We ran PBEsol (partly with r²SCAN force constants) + T-matrix and Boltzmann transport on Er on In's site in zinc-blende InAs [F-43m] (neutral, 1e20 defects/cm³) (remark: the same calculation in r2SCAN missed its lab check; the host's gap nearly or wholly closes in this functional) and found that its ⟨τ_ph-def⁻¹⟩ at 0.5 THz (mass difference only) is 0.018 ns⁻¹, its ⟨τ_ph-def⁻¹⟩ at 1 THz (mass difference only) is 0.93 ns⁻¹, its ⟨τ_ph-def⁻¹⟩ at 1.5 THz (mass difference only) is 9.4 ns⁻¹ and its ⟨τ_ph-def⁻¹⟩ at 2 THz (mass difference only) is 5.6 ns⁻¹. When Ti_W–V_S complex in free-standing monolayer 2H-WS2 is calculated with r²SCAN+rVV10, the ground-state charge for electron chemical potential at midgap is -1 e. When oxygen vacancy (V_O) in amorphous indium zinc oxide with In:Zn = 1:2 is calculated with HSE06 (relaxed in HSE06) + transition-state theory with r²SCAN prefactors (remark: a learned potential made the glass; not checked against measurements), the σ_Ea of the defect diffusion coefficient over samples, charge +2, 100 to 400 °C is 0.12 eV. We ran binary-encounter-Bethe (BEB) theory on Hartree-Fock orbitals with an ωB97M-V threshold on gaseous SiHFBrI (name: bromofluoroiodosilane) (remark: not checked against measurements) and found that its total electron-impact ionization cross section Q_ion(100 eV) is 11.6 Å², its total electron-impact ionization cross section Q_ion(200 eV) is 8.87 Å², its total electron-impact ionization cross section Q_ion(500 eV) is 5.08 Å² and its total electron-impact ionization cross section Q_ion(1000 eV) is 3.05 Å². When a surface N atom (bonded to H and 3 Al; level with the adsorbate-free surface's top heavy atom) beside reacted iPrOH (split into C3H7O (on Al) and H (on N)) on pristine AlN (10-10) facet (surface coverage 1.08 nm⁻²) is calculated with HSE06 ΔSCF on r²SCAN+rVV10 geometries (remark: its lab check passed, but had no case like this; other products may be lower), the N 1s binding energy (referenced to the vacuum level of the adsorbate-free surface, calibrated to one measured line) is 402.17 eV and the XPS chemical shift of N 1s from the substrate component is 1.05 eV. We ran LAK on r²SCAN geometries on an O atom (bonded to 2 In and 1 Ga; 3.53 Å from the defect) at an O vacancy (charge 0; the missing O was bonded to 2 In and 1 Zn; nearest metals In at 1.7 Å, In at 2.0 Å, Zn at 2.6 Å, Ga at 3.4 Å and Ga at 3.7 Å) in amorphous-phase InGaZnO4 (remark: such values missed their lab check; a learned potential made the glass) and found that its ¹⁷O QCC (C_Q) is 5.11 MHz. We ran r2SCAN meta-GGA on an O atom (neighbours Ga at 1.88 Å (which has 4 O), Ga at 1.89 Å (4 O), Ga at 1.95 Å (5 O); 1.97 Å from the defect) at an O vacancy (charge +2; the missing O was bonded to 2 Ga; nearest metals Ga at 2.4 Å, Ga at 2.7 Å, Ga at 3.0 Å, Ga at 3.3 Å and Ga at 3.5 Å) in amorphous Ga2O3 (remark: such values missed their lab check; a learned potential made the glass) and found that its ¹⁷O QCC (C_Q) is 6.24 MHz and its η (EFG) is 0.42. When S-phase Al2CuMg is calculated with DFT (PBEsol) (remark: not checked against measurements), the resistivity–mean free path product for transport along a, constant-λ approximation is 11.1 ×10⁻¹⁶ Ω m², the resistivity–mean free path product for transport along b, constant-λ approximation is 16.0 ×10⁻¹⁶ Ω m², the resistivity–mean free path product for transport along c, constant-λ approximation is 10.3 ×10⁻¹⁶ Ω m² and the ρλ averaged over directions at constant λ is 12.0 ×10⁻¹⁶ Ω m². When perovskite LaScO3 (stress-free, space group Pnma, pseudocubic axes a ≤ b ≤ c, single domain at 0 K and fixed strain) is calculated with r²SCAN+rVV10 with its own Born charges and ε∞, the static k-value in the a direction is 28.8, the zero-frequency dielectric constant for E ∥ b is 28.8 and the static relative permittivity along the c axis is 28.8. When (CH3)3CNH2 on Ir(111) is calculated with detailed balance with unit sticking on optB88-vdW//rev-vdW-DF2 (remark: the same calculation in rev-vdW-DF2 missed its lab check on binding energies), the log10 k_des(200 °C) in s⁻¹ is 1.2, the log10 k_des(300 °C) in s⁻¹ is 4.0 and the log10 k_des(400 °C) in s⁻¹ is 6.0. We ran ωB97M(2) with measured sublimation enthalpies and rev-vdW-DF2's formation energy of the solid on the reaction Ti(C6H6)2(g) + 1/2 [AlCl3]2(g) + 3/2 H2(g) → TiAl(s) + 2 C6H6(g) + 3 HCl(g) (remark: the same calculation in ωB97M-V missed its lab check) and found that its ΔH_298K for the reaction is 2.93 eV. We ran PBEsol ΔSCF on r²SCAN+rVV10 geometries on an Al atom (in AlClHO; bonded to O and Cl, and to 3 O of the surface) of the adsorbed product of the step O-AlCl2* + H2O → O-AlCl(OH)* + HCl (earlier: AlCl3 monomer binds at O-H and loses Cl as HCl) on hydroxylated α-Al2O3(0001), with 15.3 bridging OH per nm² (coverage 0.73 per nm²) (remark: its lab check passed, but had no case like this; its calibration, in a metal, may not carry over; the product may have lower forms) and found that its Al 2p3/2 binding energy (referenced to the vacuum level of the adsorbate-free surface, calibrated to one measured line) is 78.00 eV. We ran r²SCAN-D4//ωB97X-D3(BJ) on the gas-phase ion-pair process e⁻ + Ir(O2CH)2 → Ir(O2CH)⁺ + O2CH⁻ + e⁻ (remark: not checked against measurements) and found that its thermochemical reaction threshold ΔE(0 K) is 9.81 eV. We ran r²SCAN+rVV10 on initially bare W(110), after adsorbing 21.2 H per nm² (0.85 nm² cell) (remark: from a provisional projection) and found that its average ICOHP of the H-W bonds for added H coordinated to 2 W is -2.12 eV and its mean ICOBI per H–W bond, added H with 2 W neighbours is 0.32. When the reaction [C3H8Si]H* + RuO4 → [C3H8Si]ORuO2(OH)* at a full inhibitor layer of (dimethylamino)trimethylsilane (bound by SiMe3(NMe2) + H* → SiC3H9* + C2H7N; 0.7 per nm²) on amorphous SiO2 with a methylated surface, used as a model of SiOCH, having 2.8 Si-CH3 and 1.4 OH per square nanometer (in-plane cell area 1.45 nm², pressure of the gas 10 Pa) is calculated with transition-state theory on r²SCAN+rVV10 (remark: not checked against measurements; an unconfirmed saddle; one patch of a glass that a learned potential made; the product can fall back, so it assumes a further step that takes 1 s; the slab may have a lower form; with estimated vibrations), the log10 of the net rate per site in s⁻¹ at 150 °C, ignoring competing reactions is -8.3, the log10 of the net rate per site in s⁻¹ at 250 °C, ignoring competing reactions is -6.7 and the log10 of the net rate per site in s⁻¹ at 350 °C, ignoring competing reactions is -6.7. We ran rev-vdW-DF2 on BCl2 on B/Mo(110) at an B precoverage of 23.2 atoms/nm² (cell cross-section 1.12 nm^2) (remark: this method missed its lab check on clean surfaces; an adsorbed state may be short-lived) and found that its shift in adsorption energy vs. the clean surface (positive if weaker) is 0.55 eV. When a free-standing (011) film of 6 cation layers cut from polar orthorhombic (Pca21) Hf0.5Zr0.5O2 (polar axis c, Hf and Zr in alternate planes, 1×2 cell, with 1 × (O²⁻ added on the positive face and O²⁻ taken off on the negative face) per 75 Å² cell) is calculated with HSE06 on r²SCAN+rVV10 geometries (remark: not checked against measurements; the k-mesh can miss a band edge), the electron affinity E_vac − E_C (bulk E_C, surface with positive bound polarization charge) is 1.40 eV and the electron affinity from the bulk CBM at the negative polar surface is 1.08 eV. When interstitial H in a non-crystalline In-Ga-Zn mixed oxide (In:Ga:Zn = 5:1:6 by moles of metal) (average of 5 sites, each surrounded by 1 In + 1 Zn) is calculated with HSE06 hybrid DFT (remark: a learned potential made the glass; not checked against measurements; in r2SCAN it would probably ionise first at some sites), the lowest E_m for one H jump from metal to metal, charge -1 is 0.62 eV. We ran HSE06 (relaxed in HSE06) on substitutional F at the O site in a-InGaZnO with In:Ga:Zn = 5:1:3 (E_F = E_CBM, μ referenced to ½F2 and ½O2) (remark: a learned potential made the glass; not checked against measurements; some sites trap no further electrons; some of its traps are shallow in r2SCAN, and may ionise in a larger cell) and found that its SD of E_form over sites (charge state -1) is 0.70 eV. We ran TASK on r²SCAN geometries on the coherent twin boundary on (111) in BAs [F-43m] (a rotation twin, under 3% compressive strain along the plane's normal, counting the work against that constant stress, repeated every 35 Å) (remark: not checked against measurements) and found that its calculated band gap of the perfect crystal is 1.317 eV. We ran ωB97M-V//ωB97X-D3(BJ) on the vapor-phase conversion of VOCl3 and BH3 into VH(O)Cl2 and BH2Cl by exchange of ligands (remark: not checked against measurements) and found that its singlet TS enthalpy at 298 K with respect to the isolated reactants (step 1 of 2) is -9.3 kJ/mol. We ran rev-vdW-DF2 on SiF* on Si-terminated PtSi(011) (setting with b < a < c) (remark: this method missed its lab check) and found that its formation energy taking HF(g), SiH4(g) and H2(g) as reference states is -1.48 eV. We ran ωB97M-V//ωB97X-D3(BJ) on gaseous Si(O)H(OH) (name: hydrido(hydroxo)oxosilicon) and found that its weight of Si-centered 3p orbitals in the relaxed anion's excess-electron orbital is 38 %, its weight of O-centered 2p orbitals in the relaxed anion's excess-electron orbital is 24 %, its weight of Si-centered 3s orbitals in the relaxed anion's excess-electron orbital is 18 %, its weight of H-centered 1s orbitals in the relaxed anion's excess-electron orbital is 10 %, its excess-electron orbital weight outside the occupied free-atom shells (relaxed anion) is 10 % and its r_rms (added-electron orbital, anion at its optimized geometry) is 1.9 Å. When phi-AgIn2 [I4/mcm] (r²SCAN geometry) is calculated with LAK, the G/A (ballistic) across (001) is 0.824 ×10¹⁵ S/m², the G/A (ballistic) across (100) is 0.795 ×10¹⁵ S/m², the G/A (ballistic) across (110) is 0.730 ×10¹⁵ S/m², the G/A (ballistic) across (101) is 0.778 ×10¹⁵ S/m² and the G/A (ballistic) across (111) is 0.792 ×10¹⁵ S/m².